Within DFT (r2SCAN), Ta₅Ru₆Al (Immm) is found to have a reflectance (450 nm) of 54 %, a reflectance (550 nm) of 53 %, a reflectance (633 nm) of 55 % and a reflectance (650 nm) of 55 %.